Q: What does r2SCAN shifted to the HSE06 gap give for half-Heusler LiGaSi?
A: The linear absorption coefficient (direct transitions, 589 nm) is 0.00 per μm and the ideal solar cell efficiency η (thickness L = 0.5 μm, direct absorption) is 2.6 %.

Task: estimate the r2SCAN+rVV10 shifted to the HSE06 gap result for Ga1 Mo4 Te8 (#216).
Answer: linear absorption coefficient (direct transitions, 589 nm) 11 per μm and ideal solar cell efficiency η (thickness L = 0.5 μm, direct absorption) 22.4 %